DFT results

Ag on Si's site in zinc-blende SiGe (F-43m) (an ordered alloy, net spin 2 μB at charge +1 and 1 μB at charge 0) was studied in DD-r2SCAN (remark: the spin is unsure; such values missed their lab check), where its PL FWHM (0 K, electron capture, initial charge +1) equals 0.05 eV and its FWHM at 0 K of the luminescence from hole capture by a centre of charge 0 equals 0.05 eV.

Within r2SCAN, the C–Ti complex (C_Si–Ti_Si) in beta-N4Si3 (P6_3/m, hexagonal) (spin-polarized, total moment 1 μB at charge state +1 and 0 μB at charge state 0, not the lowest-energy structure but a metastable one at charge state 0) (remark: such energies were too low in their lab check) is found to have a vertical emission energy for radiative electron capture at charge state +1 of 3.54 eV and a vertical valence-band-to-defect transition energy, initial charge +1 of 1.45 eV.